{"formula": "strontium silver telluride SrAg2Te2", "sg": "Pnma", "xc": "HSE06", "calculated lowest direct bandgap [eV]": 1.44, "calculated fundamental gap including spin–orbit effects [eV]": 1.28, "calculated Eg^dir (with SOC) [eV]": 1.28}
{"formula": "Ta-Co-In compound Ta2Co2In", "sg": "P4/mbm", "xc": "r2SCAN", "E_f [eV/atom]": -0.10}